DFT results

compound & system & functional & remark & quadrupole coupling C_Q of ¹⁷O [MHz] \\
\hline
reduced-density amorphous InGaZnO4 (ρ = 5.24 g cm⁻³) & O atom (bonded to 1 In, 1 Ga and 1 Zn; 3.19 Å from the defect) at an O vacancy (charge +2; the missing O was bonded to 1 In and 2 Ga; nearest metals Ga at 1.9 Å, Ga at 2.2 Å, In at 2.7 Å, Ga at 3.2 Å and Zn at 3.5 Å) & HSE06 on r²SCAN geometries & such values missed their lab check; a learned potential made the glass & 4.08 \\